orthorhombic Ga₃CuP₂Se₂ (#42), (113) facet | r²SCAN+rVV10 | surface energy: 0.89 J/m2
In3S (R-3m), (10-11) surface | r²SCAN+rVV10 | surface energy: 0.47 J/m2
rhombohedral Pd₃NiCaO₈ (#166), (0001) facet | r²SCAN (remark: may be polar) | surface energy: 1.10 J/m2
Cu2Al3 (P-3m1), (10-10) surface | r²SCAN | surface energy: 1.20 J/m2
cubic Zn₄OSe₃ (#215), (331) facet | r²SCAN (remark: may be polar) | surface energy: 0.48 J/m2
monoclinic RuCoSrO₅ (#15), (134̄) facet | r²SCAN (remark: perhaps lowered by a distortion) | surface energy: 1.06 J/m2
rhombohedral bismuth sulfide (#166), (0001) facet | r²SCAN+D4 | surface energy: 0.12 J/m2
rhombohedral Zn₃Mg₃Y₂ (#160), (011̄5) facet | r²SCAN | surface energy: 1.19 J/m2
orthorhombic Rb₂SiP₂ (#72), (010) facet | r²SCAN+rVV10 | surface energy: 0.26 J/m2
BaSn(BO3)2 (R-3), (10-14) surface | r²SCAN | surface energy: 0.76 J/m2
PtSnTe (P213), (211) surface | r²SCAN (remark: may be polar) | surface energy: 0.92 J/m2
niter (potassium nitrate), (101) facet | r²SCAN | surface energy: 0.16 J/m2